Calculated properties

Q: What does PBEsol on HSE06 geometries give for Ga at the Zn position neighboring Cu at the Zn position in wurtzite ZnO in P6_3mc (charge +1, spin 1/2, about C1 symmetry, nucleus: Zn with 4 O at 1.96 to 1.99 Å, 3.17 Å from the atom with the most spin) (remark: the isotropic part lacks core polarization)?
A: The a_iso(⁶⁷Zn) is -2.05 MHz and the ⁶⁷Zn anisotropic hyperfine constant b (A∥ = a + 2b) is -0.55 MHz.

Task: estimate the r2SCAN on HSE06 geometries result for Li on Zn's site next to Mg on Zn's site in InGaZnO4 in P2/m (Ga and Zn ordered in rows, charge +1, spin 1, about Cs symmetry, nucleus: Zn with 4 O at 1.96 to 2.04 Å, 2.04 Å from the atom with the most spin, mean of 2 alike) (remark: the isotropic part lacks core polarization).
Answer: a_iso(⁶⁷Zn) -7.11 MHz and ⁶⁷Zn anisotropic hyperfine constant b (A∥ = a + 2b) -0.56 MHz